Calculated properties

Within PET-OMat-S (machine-learned potential), Ba6 Mo2 N6 O1 (R$\bar{3}$) is found to have a B$_{0}$ of 54 GPa. In1 N4 Sc2 Y1 (P2/m) was studied in PBEsol, where its hole effective mass (harmonic mean over directions) equals 0.397 m0, its G$_{Hill}$ equals 125.2 GPa, its Young's modulus (Voigt–Reuss–Hill average) equals 308.1 GPa, its Poisson's ratio (Voigt–Reuss–Hill average) equals 0.230 and its longitudinal sound velocity v$_{l}$ (polycrystalline) equals 7.785 km s⁻¹. Within LDA, V2Mo (P63/mmc) is found to have a calculated band gap of 0.00 eV. Within r2SCAN, Pb2 S3 Se1 (Pmc2$_{1}$) is found to have a median optical transition energy of 3.657 eV. MoIr8 (I4/mmm) was studied in PBEsol (remark: without LO-TO splitting), where its ω$_{max}$(Γ) equals 226 1/cm. Within PBEsol, Ga2 Hg1 S2 Se2 (P1) (remark: doubtful) is found to have an average high-frequency dielectric constant of 7.914 and an orientationally averaged refractive index in the long-wavelength limit of 2.813. Within HSE06, Fe2 Pt5 Zn1 (I4/mmm) (remark: doubtful: it includes the strain energy of another functional's geometry) is found to have a formation energy of -0.48 eV atom⁻¹. Ir1 La1 Pt3 Rh1 (Imma) was studied in SevenNet-l3i5 (machine-learned potential), where its formation energy equals -0.61 eV atom⁻¹. Within PET-OMat-S (machine-learned potential), Al1 Co1 Cu5 (I4mm) is found to have a V/N of 12.1 A^3/atom. Within r2SCAN+rVV10, Pb4 Se4 Sn1 Te1 (R3m) is found to have a formation energy of -0.59 eV atom⁻¹. S1 Se1 Sn6 Te4 (Cm) (on the lattice of Zn6SSeTe4) was studied in PBEsol, where its average nearest-neighbour interatomic distance equals 2.788 Å and its first-shell ⟨d⟩ at the Sn site equals 2.899 Å. Al1 Ga1 N1 Sb1 (Pmc2$_{1}$) was studied in PET-OMat-S (machine-learned potential), where its formation energy equals -0.24 eV atom⁻¹.